{"formula": "aqueous [Y(C2H3O2)(OH)(H2O)5]⁺ ion", "case": "dodecahedral, singlet, ligand bound by 2 carboxyl O; ligand, in any protonation state: acetate", "xc": "B3LYP-D4/C-PCM with 12 explicit outer waters", "⟨r(Y–O_carboxyl)⟩ [angstrom]": 2.470, "average yttrium–hydroxide bond distance [angstrom]": 2.266, "mean bond length ⟨Y–O_w⟩ [angstrom]": 2.416, "number of hydrogen bonds accepted from the solute by outer-shell water molecules": 9, "number of hydrogen bonds donated to the solute by outer-shell water molecules": 5}